At the DFT-r2SCAN level, a hafnium dopant on an aluminum site in cubic aluminium arsenide shows a distance from the Hf atom to its nearest neighbour, As (charge 0) of 2.57 Å and a displacement of the Hf atom from the lattice site (charge 0) of 0.05 Å.